Computed values

monoclinic V2Mo2Al (C2/m, no. 12) by r²SCAN => resistivity times mean free path along worst axis 20.3 ×10⁻¹⁶ Ω m²
monoclinic PtAu8Zn2 (C2/m, no. 12) by r²SCAN => resistivity times mean free path along worst axis 11.0 ×10⁻¹⁶ Ω m²
Ti4WCo3 (P4/mmm) by r²SCAN => resistivity times mean free path along worst axis 20.2 ×10⁻¹⁶ Ω m², spin polarisation of current 29 %
SrCa2Ni (Cmcm) by r2SCAN+rVV10 => resistivity times mean free path along worst axis 44.6 ×10⁻¹⁶ Ω m²
Zr5Sn3 (P63/mcm) by r²SCAN => resistivity times mean free path along worst axis 38.5 ×10⁻¹⁶ Ω m²
SrAu2In (P63/mmc) by r²SCAN => resistivity times mean free path along worst axis 25.0 ×10⁻¹⁶ Ω m²
orthorhombic SnSb3 (Pmm2, no. 25) by r2SCAN+rVV10 => resistivity times mean free path along worst axis 19.3 ×10⁻¹⁶ Ω m²
tetragonal LaRu4P4 (P4/mmm, no. 123) by r²SCAN => resistivity times mean free path along worst axis 27.6 ×10⁻¹⁶ Ω m²
tetragonal Hf2Ni3 (I4/mmm, no. 139) by r²SCAN => resistivity times mean free path along worst axis 24.5 ×10⁻¹⁶ Ω m²
ZrNb3Ga2C2 (P3m1) by r²SCAN => resistivity times mean free path along worst axis 26.6 ×10⁻¹⁶ Ω m²
orthorhombic Mg5HfAu6 (Immm, no. 71) by r²SCAN => resistivity times mean free path along worst axis 17.8 ×10⁻¹⁶ Ω m²
Fe2RhIr (P4/mmm) by r²SCAN => resistivity times mean free path along worst axis 45.7 ×10⁻¹⁶ Ω m²